First-principles data

## EuRhSi [P4/nmm]
r²SCAN results
elastic constant C13: 37.45 GPa
elastic constant C33: 47.95 GPa
elastic constant C44: 42.43 GPa
largest spin moment on one atom: 6.970 μB
Poisson's ratio (Hill average): 0.200
longitudinal speed of sound in a polycrystal: 3.965 km/s

## hexagonal HfSiC₂ [P6₃mc, No. 186]
PBEsol results
elastic constant C13: 128.1 GPa
elastic constant C33: 266.2 GPa
elastic constant C44: 28.94 GPa
Poisson's ratio (Hill average): 0.356
longitudinal speed of sound in a polycrystal: 5.804 km/s
transverse speed of sound in a polycrystal: 2.743 km/s

## hexagonal Sc₂SbSe [P6̄m2, No. 187]
LDA results
elastic constant C13: 65.97 GPa
elastic constant C33: 158.6 GPa
elastic constant C44: 74.55 GPa
Poisson's ratio (Hill average): 0.250
longitudinal speed of sound in a polycrystal: 5.208 km/s
transverse speed of sound in a polycrystal: 3.006 km/s

## tetragonal HfTiNbSn intermetallic [P4mm, No. 99]
PBEsol results
elastic constant C13: 96.97 GPa
elastic constant C33: 190.3 GPa
elastic constant C44: 75.00 GPa
Drude plasma energy (mean over directions): 3.971 eV
Drude plasma energy (in the basal plane): 4.126 eV
Drude plasma energy (along c): 3.643 eV

## MgCdZn2O4 [R3m]
PBEsol results
elastic constant C13: 89.75 GPa
elastic constant C33: 224.3 GPa
elastic constant C44: 22.08 GPa
Poisson's ratio (Hill average): 0.386
longitudinal speed of sound in a polycrystal: 5.543 km/s
transverse speed of sound in a polycrystal: 2.393 km/s

## tetragonal Mg₅STe₄ [I4̄m2, No. 119]
PBEsol+D3(BJ) results
elastic constant C13: 39.05 GPa
elastic constant C33: 41.11 GPa
elastic constant C44: 17.45 GPa
Poisson's ratio (Hill average): 0.377
longitudinal speed of sound in a polycrystal: 3.965 km/s
transverse speed of sound in a polycrystal: 1.760 km/s

## tetragonal NbTa₃ intermetallic [P4/mmm, No. 123]
LDA results
elastic constant C13: 166.5 GPa
elastic constant C33: 296.7 GPa
elastic constant C44: 58.97 GPa
Poisson's ratio (Hill average): 0.368
longitudinal speed of sound in a polycrystal: 4.352 km/s
transverse speed of sound in a polycrystal: 1.990 km/s

## hexagonal LiBaAs (lithium barium arsenide) [P6₃/mmc, No. 194]
PBEsol results
elastic constant C13: 24.20 GPa
elastic constant C33: 58.85 GPa
elastic constant C44: 31.25 GPa
Poisson's ratio (Hill average): 0.202
longitudinal speed of sound in a polycrystal: 4.112 km/s
transverse speed of sound in a polycrystal: 2.512 km/s

## rhombohedral CaLa₂Au intermetallic [R3̄m, No. 166]
HSE06 results
elastic constant C13: 13.16 GPa
elastic constant C33: 41.55 GPa
elastic constant C44: 9.71 GPa
Poisson's ratio (Hill average): 0.368
longitudinal speed of sound in a polycrystal: 2.248 km/s
transverse speed of sound in a polycrystal: 1.029 km/s

## tetragonal HfRh₂Pt intermetallic [P4/mmm, No. 123]
PBEsol results
elastic constant C13: 185.6 GPa
elastic constant C33: 384.9 GPa
elastic constant C44: 173.3 GPa
Poisson's ratio (Hill average): 0.265
longitudinal speed of sound in a polycrystal: 5.257 km/s
transverse speed of sound in a polycrystal: 2.972 km/s

## tetragonal Cs₂TeCl₄Br₂ [I4/mmm, No. 139]
HISS results
elastic constant C13: 5.89 GPa
elastic constant C33: 13.58 GPa
elastic constant C44: 5.54 GPa
Poisson's ratio (Hill average): 0.259
longitudinal speed of sound in a polycrystal: 2.063 km/s
transverse speed of sound in a polycrystal: 1.177 km/s

## trigonal HfVSe₂Te₂ [P3̄m1, No. 164]
rVV10 results
elastic constant C13: 20.98 GPa
elastic constant C33: 52.77 GPa
elastic constant C44: 16.05 GPa
largest spin moment on one atom: 1.466 μB
Poisson's ratio (Hill average): 0.308

## Y2O2ClBr [P4mm]
PBEsol results
elastic constant C13: 29.07 GPa
elastic constant C33: 15.29 GPa
elastic constant C44: 24.58 GPa
Poisson's ratio (Hill average): 0.213
longitudinal speed of sound in a polycrystal: 3.761 km/s
transverse speed of sound in a polycrystal: 2.271 km/s

## V2SbS [R3m]
PBEsol results
elastic constant C13: 99.93 GPa
elastic constant C33: 221.1 GPa
elastic constant C44: 32.82 GPa
Drude plasma energy (mean over directions): 3.829 eV
Drude plasma energy (in the basal plane): 4.239 eV
Drude plasma energy (along c): 2.836 eV

## tetragonal CaMgSe₂ (calcium magnesium selenide) [P4/mmm, No. 123]
PBEsol results
elastic constant C13: 25.05 GPa
elastic constant C33: 121.0 GPa
elastic constant C44: 30.47 GPa
Poisson's ratio (Hill average): 0.233
longitudinal speed of sound in a polycrystal: 5.157 km/s
transverse speed of sound in a polycrystal: 3.045 km/s

## tetragonal Rb₂CdGeS₄ [I4̄, No. 82]
HSE06 results
elastic constant C13: 20.92 GPa
elastic constant C33: 24.78 GPa
elastic constant C44: 12.89 GPa
Poisson's ratio (Hill average): 0.354
longitudinal speed of sound in a polycrystal: 3.365 km/s
transverse speed of sound in a polycrystal: 1.599 km/s

## hexagonal RbKSc₂S₄ (rubidium potassium scandium sulfide) [P6̄m2, No. 187]
PBEsol results
elastic constant C13: 28.06 GPa
elastic constant C33: 100.3 GPa
elastic constant C44: 31.46 GPa
Poisson's ratio (Hill average): 0.242
longitudinal speed of sound in a polycrystal: 5.537 km/s
transverse speed of sound in a polycrystal: 3.232 km/s

## tetragonal Y₃Fe₂Mg intermetallic [P4/mmm, No. 123]
PBEsol results
elastic constant C13: 40.04 GPa
elastic constant C33: 64.69 GPa
elastic constant C44: 26.58 GPa
largest spin moment on one atom: 1.741 μB
Poisson's ratio (Hill average): 0.310
longitudinal speed of sound in a polycrystal: 4.027 km/s

## tetragonal AgCu intermetallic [I4₁/amd, No. 141]
PBEsol results
elastic constant C13: 121.6 GPa
elastic constant C33: 176.0 GPa
elastic constant C44: 53.83 GPa
Drude plasma energy (mean over directions): 9.043 eV
Drude plasma energy (in the basal plane): 9.033 eV
Drude plasma energy (along c): 9.062 eV

## tetragonal Fe₂Pd₃Cu intermetallic [P4/mmm, No. 123]
PBEsol results
elastic constant C13: 165.7 GPa
elastic constant C33: 247.5 GPa
elastic constant C44: 108.8 GPa
largest spin moment on one atom: 2.973 μB
Poisson's ratio (Hill average): 0.326
longitudinal speed of sound in a polycrystal: 5.274 km/s

## tetragonal MgGa₂PbN₄ (magnesium gallium lead nitride) [I4̄2m, No. 121]
r²SCAN results
elastic constant C13: 121.9 GPa
elastic constant C33: 222.2 GPa
elastic constant C44: 108.8 GPa
Poisson's ratio (Hill average): 0.285
longitudinal speed of sound in a polycrystal: 6.114 km/s
transverse speed of sound in a polycrystal: 3.351 km/s

## tetragonal LuScCu₂O₂S₂ [P4mm, No. 99]
PBEsol+U+D3(BJ)-ATM results
elastic constant C13: 71.73 GPa
elastic constant C33: 152.9 GPa
elastic constant C44: 16.34 GPa
Poisson's ratio (Hill average): 0.351
longitudinal speed of sound in a polycrystal: 4.885 km/s
transverse speed of sound in a polycrystal: 2.340 km/s

## hexagonal RbKNaSb (rubidium potassium sodium antimonide) [P6₃mc, No. 186]
BLYP results
elastic constant C13: 6.34 GPa
elastic constant C33: 14.06 GPa
elastic constant C44: 6.95 GPa
Poisson's ratio (Hill average): 0.241
longitudinal speed of sound in a polycrystal: 2.804 km/s
transverse speed of sound in a polycrystal: 1.638 km/s

## Pb4CdS5 [R-3m]
PBEsol results
elastic constant C13: 50.24 GPa
elastic constant C33: 91.44 GPa
elastic constant C44: 36.95 GPa
Poisson's ratio (Hill average): 0.316
longitudinal speed of sound in a polycrystal: 3.657 km/s
transverse speed of sound in a polycrystal: 1.898 km/s

## LiCd2GaO4 [I-42m]
PBEsol results
elastic constant C13: 85.06 GPa
elastic constant C33: 120.2 GPa
elastic constant C44: 41.58 GPa
Poisson's ratio (Hill average): 0.368
longitudinal speed of sound in a polycrystal: 4.662 km/s
transverse speed of sound in a polycrystal: 2.130 km/s

## Sr3STe2 [P-3m1]
PBEsol results
elastic constant C13: 28.77 GPa
elastic constant C33: 64.54 GPa
elastic constant C44: 34.14 GPa
Poisson's ratio (Hill average): 0.244
longitudinal speed of sound in a polycrystal: 3.978 km/s
transverse speed of sound in a polycrystal: 2.316 km/s

## MgSnS2 [P3m1]
PBEsol results
elastic constant C13: 37.49 GPa
elastic constant C33: 76.43 GPa
elastic constant C44: 14.31 GPa
Poisson's ratio (Hill average): 0.353
longitudinal speed of sound in a polycrystal: 4.532 km/s
transverse speed of sound in a polycrystal: 2.159 km/s

## rhombohedral RbNa₄AuP₂ (rubidium sodium gold phosphide) [R3̄m, No. 166]
PBEsol results
elastic constant C13: 5.57 GPa
elastic constant C33: 31.16 GPa
elastic constant C44: 6.62 GPa
Poisson's ratio (Hill average): 0.282
longitudinal speed of sound in a polycrystal: 3.158 km/s
transverse speed of sound in a polycrystal: 1.740 km/s

## tetragonal CrLi₈ intermetallic [I4/mmm, No. 139]
PBEsol results
elastic constant C13: 14.18 GPa
elastic constant C33: 22.87 GPa
elastic constant C44: 12.56 GPa
largest spin moment on one atom: 4.276 μB
Poisson's ratio (Hill average): 0.296
longitudinal speed of sound in a polycrystal: 5.116 km/s

## trigonal Ca₂CdTe₃ (calcium cadmium telluride) [P3̄m1, No. 164]
LDA results
elastic constant C13: 35.95 GPa
elastic constant C33: 76.05 GPa
elastic constant C44: 30.35 GPa
Poisson's ratio (Hill average): 0.280
longitudinal speed of sound in a polycrystal: 3.929 km/s
transverse speed of sound in a polycrystal: 2.172 km/s

## SrCa2Zn [P4/mmm]
HSE12s results
elastic constant C13: 12.71 GPa
elastic constant C33: 31.10 GPa
elastic constant C44: 12.34 GPa
Poisson's ratio (Hill average): 0.245
longitudinal speed of sound in a polycrystal: 3.671 km/s
transverse speed of sound in a polycrystal: 2.134 km/s

## tetragonal Y₂CuZn intermetallic [P4/mmm, No. 123]
PBEsol results
elastic constant C13: 53.67 GPa
elastic constant C33: 104.8 GPa
elastic constant C44: 41.13 GPa
Poisson's ratio (Hill average): 0.288
longitudinal speed of sound in a polycrystal: 4.428 km/s
transverse speed of sound in a polycrystal: 2.418 km/s